First-principles data

[HSE06] rhombohedral CaGa2Si2As2 [R-3m]: calculated smallest direct band-gap energy Eg,dir = 1.08 eV
[r2SCAN] TiO2 [Fd-3m]: B0 = 99 GPa; vs measured: TiO2 (phase not stated): bulk modulus 214 GPa